Simulation summary

| formula | system | method | remark | result |
|---|---|---|---|---|
| CoSi2(111) slab with one Zr atom substituted at the Co site 0.7 Å below its Si-terminated surface | - | RPBE on rescaled rev-vdW-DF2 geometries | the same calculation in rev-vdW-DF2 missed its lab check on pure metals; the thin clean slab is slightly more stable with its upper planes slid | formation energy of substitutional Zr on the Co site, referenced to solid Zr and ferromagnetic solid Co 0.71 eV |
| single Ag dopant replacing a host atom 2.2 Å under the Ir(111) surface | - | BEEF-vdW on rescaled rev-vdW-DF2 geometries | the same calculation in rev-vdW-DF2 missed its lab check on pure metals | substitution energy of Ag for Ir relative to bulk Ag and bulk Ir 1.53 eV; segregation energy ΔE_seg referenced to a like site 4.4 Å beneath the surface (negative values favour this site) -0.11 eV |
| Hf_Si in TiSi2(111) (C54 phase, Si termination, depth 3.1 Å) | axis convention a < b < c | rev-vdW-DF2 | this method missed its lab check on pure metals; the clean surface is partly reconstructed | substitution energy of Hf for Si relative to bulk Hf and bulk Si 0.73 eV; segregation energy ΔE_seg referenced to a like site 4.4 Å beneath the surface (negative values favour this site) -0.47 eV |
| substitutional Ni at the Ti site 4.2 Å below the Al-terminated γ-TiAl(110) surface | Miller indices in the 4-atom cell setting | RPBE on rescaled rev-vdW-DF2 geometries | the same calculation in rev-vdW-DF2 missed its lab check on pure metals | substitutional defect formation energy E_f (μ_Ni from ferromagnetic bulk Ni, μ_Ti from bulk Ti) 0.19 eV |
| one Ti atom filling a single Co vacancy 0.9 Å beneath the Co/Si-terminated (100) facet of CoSi | - | rev-vdW-DF2 | this method missed its lab check on pure metals; the clean slab may be magnetic | formation energy of substitutional Ti on the Co site, referenced to solid Ti and ferromagnetic solid Co 0.04 eV |
| NbSi2(10-12) slab with one N atom substituted at the Nb site 1.2 Å below its Si-terminated surface | N displaced from the lattice site after relaxation | BEEF-vdW on rescaled rev-vdW-DF2 geometries | the same calculation in rev-vdW-DF2 missed its lab check on pure metals | formation energy of substitutional N at the Nb site relative to NH3(g) − 3/2 H2(g) and Nb(s) 3.32 eV; segregation energy ΔE_seg referenced to a like site 4.1 Å beneath the surface (negative values favour this site) -1.96 eV |
| Ti_W defect 3.1 Å beneath the Si-terminated surface of tetragonal WSi2(112) | - | rev-vdW-DF2 | this method missed its lab check on pure metals | substitution energy of Ti for W relative to bulk Ti and bulk W -0.37 eV; segregation energy ΔE_seg referenced to a like site 5.1 Å beneath the surface (negative values favour this site) -0.01 eV |
| one Ru atom filling a single Ni vacancy 0.3 Å beneath the Ni/Si-terminated (111) facet of NiSi | axis convention b < a < c | RPBE on rescaled rev-vdW-DF2 geometries | the same calculation in rev-vdW-DF2 missed its lab check on pure metals | formation energy of substitutional Ru on the Ni site, referenced to solid Ru and ferromagnetic solid Ni -0.10 eV; segregation energy ΔE_seg referenced to a like site 4.0 Å beneath the surface (negative values favour this site) -0.10 eV |
| one Ni atom filling a single Al vacancy 4.1 Å beneath the Al/Co-terminated (110) facet of CoAl | - | BEEF-vdW on rescaled rev-vdW-DF2 geometries | the same calculation in rev-vdW-DF2 missed its lab check on pure metals | substitutional defect formation energy E_f (μ_Ni from ferromagnetic bulk Ni, μ_Al from bulk Al) 1.78 eV |
| Al/Ni-terminated NiAl(110) with one Ni atom 2.1 Å below the surface replaced by N | N displaced from the lattice site after relaxation | BEEF-vdW on rescaled rev-vdW-DF2 geometries | the same calculation in rev-vdW-DF2 missed its lab check on pure metals; metastable, as the impurity lies lower away from the site | E_f(N_Ni) vs. NH3(g) − 3/2 H2(g) and FM solid Ni 2.40 eV; segregation energy ΔE_seg referenced to a like site 4.2 Å beneath the surface (negative values favour this site) -0.06 eV |
| one O atom filling a single Si vacancy 3.4 Å beneath the Si/Ti-terminated (210) facet of TiSi | axes b < c < a, O relaxes off the site | r²SCAN+rVV10 on rescaled rev-vdW-DF2 geometries | the same calculation in rev-vdW-DF2 missed its lab check on pure metals | O-for-Si substitutional energy with μ(O) = E(H2O, gas) − E(H2, gas) and μ(Si) = E(solid Si) per atom 0.21 eV; segregation energy ΔE_seg referenced to a like site 5.0 Å beneath the surface (negative values favour this site) -0.38 eV |
| Si in place of one Al atom in the top plane of the Al-terminated RuAl(100) surface | - | r²SCAN+rVV10 on rescaled rev-vdW-DF2 geometries | the same calculation in rev-vdW-DF2 missed its lab check on pure metals | substitution energy of Si for Al relative to bulk Si and bulk Al 0.08 eV; segregation energy ΔE_seg referenced to a like site 5.8 Å beneath the surface (negative values favour this site) 0.50 eV |
| Sn substituting for one Al atom at a depth of 5.3 Å in Al-terminated Al3Ta(110) | - | RPBE on rescaled rev-vdW-DF2 geometries | the same calculation in rev-vdW-DF2 missed its lab check on pure metals | substitution energy E_sub (Sn from solid α-Sn, Al to solid Al) 1.19 eV |
| Mo3Si(110) slab with one W atom substituted at the Mo site 0.6 Å below its Si-terminated surface | - | BEEF-vdW on rescaled rev-vdW-DF2 geometries | the same calculation in rev-vdW-DF2 missed its lab check on pure metals | substitution energy of W for Mo relative to bulk W and bulk Mo 0.41 eV; segregation energy ΔE_seg referenced to a like site 4.1 Å beneath the surface (negative values favour this site) 0.05 eV |
| single O dopant replacing a host atom 2.1 Å under the Cu(111) surface | O displaced from the lattice site after relaxation | RPBE on rescaled rev-vdW-DF2 geometries | the same calculation in rev-vdW-DF2 missed its lab check on pure metals | O-for-Cu substitutional energy with μ(O) = E(H2O, gas) − E(H2, gas) and μ(Cu) = E(solid Cu) per atom 2.84 eV; segregation energy ΔE_seg referenced to a like site 4.1 Å beneath the surface (negative values favour this site) -0.05 eV |
| Cl in place of one Ru atom 3.9 Å below the stepped Ru(10-15) surface | - | RPBE on rescaled rev-vdW-DF2 geometries | the same calculation in rev-vdW-DF2 missed its lab check on pure metals | substitution energy of Cl for Ru (Cl referenced to gas-phase HCl minus ½ H2, Ru to solid Ru) 4.76 eV |
| one F dopant at a first-layer Rh lattice site of the Rh(111) slab | F displaced from the lattice site after relaxation | r²SCAN+rVV10 on rescaled rev-vdW-DF2 geometries | the same calculation in rev-vdW-DF2 missed its lab check on pure metals; the slab may have a lower magnetic state | substitution energy of F for Rh (F referenced to gas-phase HF minus ½ H2, Rh to solid Rh) 1.04 eV; segregation energy ΔE_seg referenced to a like site 4.3 Å beneath the surface (negative values favour this site) -2.74 eV |
| single Cu-for-Ta substitution 0.9 Å deep in the N-terminated ε-TaN(10-11) slab | - | rev-vdW-DF2 | this method missed its lab check on pure metals | substitution energy of Cu for Ta relative to bulk Cu and bulk Ta 2.41 eV; segregation energy ΔE_seg referenced to a like site 3.3 Å beneath the surface (negative values favour this site) -1.31 eV |
| B substituted for one Mo atom 2.3 Å beneath the Mo/Si-terminated tetragonal MoSi2(110) surface | B displaced from the lattice site after relaxation | rev-vdW-DF2 | this method missed its lab check on pure metals; metastable, as the impurity lies lower away from the site | formation energy of substitutional B at the Mo site relative to BH3(g) − 3/2 H2(g) and Mo(s) 3.20 eV |
| F in place of one Ir atom 3.5 Å below the Si-terminated IrSi(011) surface | axes b < a < c, F relaxes off the site | BEEF-vdW on rescaled rev-vdW-DF2 geometries | the same calculation in rev-vdW-DF2 missed its lab check on pure metals | substitution energy of F for Ir (F referenced to gas-phase HF minus ½ H2, Ir to solid Ir) 2.64 eV |
| one Cl atom filling a single Al vacancy 2.2 Å beneath the Al/Rh-terminated (110) facet of RhAl | - | BEEF-vdW on rescaled rev-vdW-DF2 geometries | the same calculation in rev-vdW-DF2 missed its lab check on pure metals | substitution energy of Cl for Al (Cl referenced to gas-phase HCl minus ½ H2, Al to solid Al) 5.62 eV; segregation energy ΔE_seg referenced to a like site 4.3 Å beneath the surface (negative values favour this site) -0.40 eV |
| Si-terminated MnP-type RhSi(011) with one Si atom replaced by Hf at a depth of 1.4 Å | axis convention b < a < c | r²SCAN+rVV10 on rescaled rev-vdW-DF2 geometries | the same calculation in rev-vdW-DF2 missed its lab check on pure metals; a whole plane shifted sideways, so it may depend on the slab's size | substitution energy of Hf for Si relative to bulk Hf and bulk Si 1.12 eV |
| Pt in place of one Mo atom in the top plane of the Mo(100) surface | - | rev-vdW-DF2 | this method missed its lab check on pure metals | substitution energy of Pt for Mo relative to bulk Pt and bulk Mo -1.62 eV; segregation energy ΔE_seg referenced to a like site 4.6 Å beneath the surface (negative values favour this site) -1.77 eV |
| single Cu dopant replacing a host atom 2.2 Å under the Ta(110) surface | - | BEEF-vdW on rescaled rev-vdW-DF2 geometries | the same calculation in rev-vdW-DF2 missed its lab check on pure metals | substitution energy of Cu for Ta relative to bulk Cu and bulk Ta 0.98 eV; segregation energy ΔE_seg referenced to a like site 4.6 Å beneath the surface (negative values favour this site) 0.28 eV |